According to transition-state theory on RPBE//r2SCAN+rVV10, the reaction CH3* + H* → CH4(g) (recombinative desorption) at the two atoms of one dimer (Si-CH3 and Si-H) on Si(001) 2x1 (rest of the surface covered with Cl) (cell area 2.36 nm²) (remark: r2SCAN+rVV10 missed its lab check on barriers; the reference surface relaxed to a lower form) has a log10 of the barrier-crossing rate constant (k in s⁻¹) at 400 °C of -5.8, a log10 of the barrier-crossing rate constant (k in s⁻¹) at 600 °C of -1.2, a log10 of the barrier-crossing rate constant (k in s⁻¹) at 800 °C of 1.6 and a log10 of the barrier-crossing rate constant (k in s⁻¹) at 1000 °C of 3.6.

At the transition-state theory on r2SCAN+rVV10 level, the reaction SiH2* → SiH* + H* (decomposition of an adsorbed fragment; the group's H moves to a surface Si atom that is two bonds from its site) bridging the two atoms of one dimer (Si and Ge) on otherwise clean Si(001)-2×1 (2.36 nm² cell) (remark: this method missed its lab check on barriers; the path was followed in a higher electronic state) shows a log10(k/s⁻¹) at 400 °C of 5.7, a log10(k/s⁻¹) at 600 °C of 7.4, a log10(k/s⁻¹) at 800 °C of 8.5 and a log10(k/s⁻¹) at 1000 °C of 9.2.

At the transition-state theory on RPBE//r2SCAN+rVV10 level, the reaction O-Hf(MeCp)2(OMe)* + H2O → O-Hf(MeCp)(OH)(OMe)* + MeCpH (co-reactant's ligand exchange; following O-H* + Hf(MeCp)2Me(OMe) → O-Hf(MeCp)2(OMe)* + CH4; the grafted Hf is bonded to one O of the surface) on α-cristobalite SiO2(101) terminated by 4.9 non-geminal single silanol groups per nm² (1.63 nm² supercell) (remark: r2SCAN+rVV10 missed its lab check on barriers; a higher saddle may lie on the way) shows a base-10 logarithm of the rate constant (s⁻¹) at 300 °C, with the adsorbed state as the initial state of 4.9 and a base-10 logarithm of the rate constant (s⁻¹) at 400 °C, with the adsorbed state as the initial state of 6.1.

At the transition-state theory on HSE06-D3(BJ)//r2SCAN+rVV10 level, the reaction N-H* + HfCp(NMe2)3 → N-Hf(C5H5)(NMe2)2* + HNMe2 (first ligand exchange) on β-Si3N4 (0001) surface with NH2 and NH densities of 6.0 and 6.0 nm⁻², respectively (1.50 nm² supercell) (remark: r2SCAN+rVV10 missed its lab check on barriers) shows a base-10 logarithm of the rate constant (s⁻¹) at 100 °C, with the adsorbed state as the initial state of -1.9, a base-10 logarithm of the rate constant (s⁻¹) at 200 °C, with the adsorbed state as the initial state of 1.2, a base-10 logarithm of the rate constant (s⁻¹) at 300 °C, with the adsorbed state as the initial state of 3.2 and a base-10 logarithm of the rate constant (s⁻¹) at 400 °C, with the adsorbed state as the initial state of 4.6.

According to transition-state theory on rev-vdW-DF2//r2SCAN+rVV10, the reaction Si2H6(g) → Si2H5* + H* (dissociative adsorption) at the two atoms of one dimer (bare Si and bare Si) on clean Si(001)-2×1, with one As atom in the nearest like top site that isn't bonded to the site (2.36 nm² cell) (remark: r2SCAN+rVV10 missed its lab check on barriers) has a base-10 logarithm of the rate constant (s⁻¹) at 800 °C, with the adsorbed state as the initial state of 10.4 and a base-10 logarithm of the rate constant (s⁻¹) at 1000 °C, with the adsorbed state as the initial state of 10.6.

According to transition-state theory on r2SCAN+rVV10, the reaction C (second layer) + Si (top layer) → C (top layer) + Si (second layer) (direct exchange between the top two layers; the two bonded atoms swap places directly, with no adatom or vacancy to help) on clean strained-Si (001) surface (2×1, −3.0% in-plane strain) (2.22 nm² supercell) (remark: not checked against measurements; a bare dimer is flat rather than buckled in some state) has a log10(k/s⁻¹) at 400 °C of -6.8, a log10(k/s⁻¹) at 600 °C of -2.2, a log10(k/s⁻¹) at 800 °C of 0.7 and a log10(k/s⁻¹) at 1000 °C of 2.7.